Simulation summary

S-covered Al(111) at a coverage of 4.8 S atoms/nm², starting from the clean surface, reaction H2S(g) → S(surface) + H2(g), 0.83 nm² surface cell | RPBE//r²SCAN+rVV10 (remark: r2SCAN+rVV10 missed its lab check) | ΔEr averaged over coverage from 0 to this value -1.32 eV
gas-phase electron-impact dissociative ionization WO(OH)2 + e⁻ → O⁺ + W(OH)2 + 2e⁻ | PBE0-D3(BJ)//ωB97X-D3(BJ) (remark: not checked against measurements; a ground state's spin is unsure) | thermochemical onset at 0 K 21.33 eV
the intermediate in the aqueous cleavage of the Si-H bond of Si(OSiH3)3-H (a cluster model of silicon's native oxide) by HF2⁻ with NH4⁺, 3 further explicit waters, etchant at 1 mol/L, its parts already together, associative path; at this point: adduct | ωB97M-V/SMD//B3LYP-D4 | Wiberg bond order (WBO) of the silicon–hydrogen bond to the leaving group 0.82 | IAO partial charge of the central Si 1.63 e | partial charge on the leaving hydrogen from intrinsic atomic orbital analysis -0.23 e | Wiberg index of the Si–F bond just formed 0.37
wurtzite GaN, Cu_Ga defect, spin magnetic moments of 3 and 2 μB in charge states +1 and 0, respectively | HSE06 | mass-weighted atomic displacement between the relaxed +1 and 0 charge states 1.23 amu^½ Å | maximum displacement of any atom between the q = +1 and q = 0 geometries 0.07 Å
one H2 molecule on free-standing graphene with a six-atom hole (one ring), dissociated and chemisorbed | HSE06-D3(BJ) on r²SCAN+rVV10 geometries (remark: one such state, which may not be the lowest) | size of the largest atomic moment that opposes the main one (in its PAW sphere) 0.57 μB | size of the largest atomic moment (in its PAW sphere) 0.57 μB
HBr + In(OH)2(OIn(OH)2(H2O))(H2O) = InBr(OH)2(H2O) + In(OH)3(H2O) (aqueous, left to right), 1 mol dm⁻³ in pure water, undissociated forms, no explicit solvent | DLPNO-CCSD(T)/CBS//B3LYP-D4 plus ωB97M-V/SMD solvation (remark: checked against only a few measurements) | reaction free energy at 25 °C -73.2 kJ mol⁻¹
SiO2 with an amorphous structure, reaction Si-O + H2S → Si-SH + H-O of one molecule with one Si-O bond, for one representative 1.61 Å Si–O bond, attacked Si coordinated by 4 O, leaving O by 2 Si, Si–O–Si angle 158° | r²SCAN+rVV10 (remark: this method missed its lab check on reaction energies; a learned potential made the glass) | reaction Gibbs energy at 25 °C and 1 bar partial pressure of each gas 2.13 eV | reaction Gibbs energy at 400 °C and 1 bar partial pressure of each gas 2.73 eV | reaction Gibbs energy at 900 °C and 1 bar partial pressure of each gas 3.49 eV
(0001)-oriented α-Al2O3 with a hydroxylated surface, 15.3 bridge-bonded OH per nm², reaction O-H* + (O)2MoF4* → (O)3MoF3* + HF (later ligand exchange; following O-H* + MoF6 → O-MoF5* + HF and then O-H* + O-MoF5* → (O)2MoF4* + HF; the grafted Mo is bonded to two O and one OH of the surface), 1.37 nm² surface cell | ωB97M-V//r²SCAN+rVV10 (remark: r2SCAN+rVV10 missed its lab check on barriers) | activation energy 0.91 eV | reverse activation energy from the adsorbed products 0.55 eV | overall reaction barrier, maximum energy rise from any state to a subsequent state, including product desorption 0.94 eV
amorphous InGaZnO_x (In/Ga/Zn molar ratio 2/1/2), O atom (bonded to 2 In and 2 Zn at 1.91 to 2.16 Å), defect-free, melt-quenched sample 3 | r2SCAN (remark: such values missed their lab check; a learned potential made the glass) | oxygen-17 quadrupolar coupling C_Q 2.60 MHz | asymmetry parameter of the nuclear quadrupole interaction 0.68
wurtzite AlN, Ni_Al defect | DD-RSH-CAM | Ni–N nearest-neighbour bond length for charge +1 1.88 Å | off-center displacement of Ni (charge state +1) 0.09 Å | Ni–N nearest-neighbour bond length for charge 0 1.92 Å | off-center displacement of Ni (charge state 0) 0.01 Å | Ni–N nearest-neighbour bond length for charge -1 2.03 Å | off-center displacement of Ni (charge state -1) 0.03 Å
V_O with NH added, near the amorphous Al2O3/amorphous In3GaZn2O8 interface, in the amorphous In3GaZn2O8, 0.4 Å away from interface 1 | HSE06 (remark: one site in one model; this method missed its lab check) | isotropic HFCC (14N) of the atom with the largest spin population, charge state +1 28.6 MHz
CsCl-type ScRu, at the r2SCAN equilibrium geometry | PBEsol + Boltzmann transport with a constant relaxation time (remark: the same calculation in r2SCAN missed its lab check on Hall coefficients for a constant mean free path) | ordinary RH at 295 K (low-field limit, negative if electron-like) 0.458 ×10⁻¹⁰ m³/C